First-principles data

DFT-PBE gives ordered In1.5Ga0.5O3 (R3) an enthalpy of mixing ΔH_mix from the R-3c end members Ga2O3 and In2O3 of 19.65 meV atom⁻¹.